## CsAlCl4 [Pnma], holes
HSE06 + spin-orbit coupling results
remark: The holes are so heavy that they may hop rather than move in bands, which the calculation assumes
Seebeck coefficient S at T = 300 K and doping concentration 1e+18 cm⁻³: 711 μV K⁻¹
Seebeck coefficient S at T = 300 K and doping concentration 1e+19 cm⁻³: 512 μV K⁻¹
Seebeck coefficient S at T = 300 K and doping concentration 1e+20 cm⁻³: 314 μV K⁻¹
Seebeck coefficient S at T = 300 K and doping concentration 1e+21 cm⁻³: 118 μV K⁻¹